Simulation summary

the study of doping limits (r2SCAN+rVV10, against HSE06's band edges) run on Sr3Sb4 (space group Fdd2) finished: upper limit of the Fermi level under n-type doping, measured down from the CBM = -0.71 eV, p-type pinning level E_pin − E_VBM = -0.27 eV
r2SCAN meta-GGA run on NaSrCaSi4O10F (space group #2) finished: compression modulus = 71 GPa
HSE06 hybrid DFT run on Zn2MnTa2O8 (space group C2/c) finished: magnetic moment per atom = 0.00 Bohr magnetons per atom
r2SCAN meta-GGA run on Mg16Cr7N24Te (space group #6) finished: volumetric mass density = 3.52 g/cm^3, formation energy with respect to competing phases = 75 meV atom⁻¹, cohesive energy (E_coh) = 4.29 eV per atom
r2SCAN meta-GGA run on TlZn3GaO6 (space group #160) finished: volumetric mass density = 7.05 g/cm^3, formation energy with respect to competing phases = 28 meV atom⁻¹, cohesive energy (E_coh) = 3.93 eV per atom
r2SCAN meta-GGA run on AlZr3N2 (space group #194), neutral Al-site vacancy (V_Al) finished: total magnetic moment difference (cell with one vacancy minus perfect cell) = 0.00 μ_B
r2SCAN+rVV10 run on CuPdTe4 (space group P2/m), (111) surface finished: γ_surf = 0.47 J/m2
r2SCAN meta-GGA run on Ti3Se (space group Cmcm), interstitial S finished: E_bind (single S interstitial) = 1.95 eV, effective volume of one added sulfur atom = 15.6 Å³, change in total magnetization of the cell upon insertion of one S atom = 0.00 μ_B
r2SCAN+U run on Li4V5O10 (space group P1) finished: magnetic moment per atom = 0.00 Bohr magnetons per atom
r2SCAN meta-GGA run on Hf2SiAs3 (space group #115) finished: mean atomic volume = 18.1 Å³/atom
r2SCAN meta-GGA run on La3BiO6 (space group #15), (110) slab finished: γ_surf = 0.52 J/m2
r2SCAN+rVV10 run on La4ON2 (space group #166) finished: crystal elongation from the Wulff construction = 1, Wulff shape flatness = 1.38, proportion of the equilibrium particle surface occupied by the dominant facet type = 40 %, weighted surface energy of the Wulff shape = 0.85 J/m2, formation energy of a 5 nm nanoparticle = -1.685 eV per atom, ECS sphericity = 0.90
r2SCAN with the RPA's correction run on SrPt3Al2 (space group P6/mmm), neutral Pt vacancy finished: RPA-corrected platinum vacancy formation energy = 2.53 eV
r2SCAN meta-GGA run on Be35TcO36 (space group Cm) finished: magnetic moment per atom = 0.00 Bohr magnetons per atom
r2SCAN meta-GGA run on Ta3S2 (space group #39) finished: magnetic moment per atom = 0.00 Bohr magnetons per atom
r2SCANh run on ScMoO4 (space group #2) finished: magnetic moment per atom = 0.00 Bohr magnetons per atom